Formula & Case & Method & Minimum Si(molecule)–H(inhibitor) distance [angstrom] & Elevation of the precursor's Si above the highest non-hydrogen atom of the undisturbed layer [angstrom] & sum of the Bader net atomic charges over the adsorbed molecule [e] \\
\hline
clean copper (111) surface & (diisopropylamino)silane adsorbed on a full inhibitor layer of butanethiol (bound by BuSH → C4H9S* + ½ H2; 6.1 per nm²), surface cell area 1.48 nm² & r2SCAN+rVV10 & 3.04 & 3.3 & 0.01 \\
clean molybdenum (110) surface & (diisopropylamino)silane adsorbed on a full inhibitor layer of butanethiol (bound by BuSH → C4H9S* + ½ H2; 5.9 per nm²), surface cell area 1.54 nm² & r2SCAN+rVV10 & 2.94 & 3.1 & 0.01 \\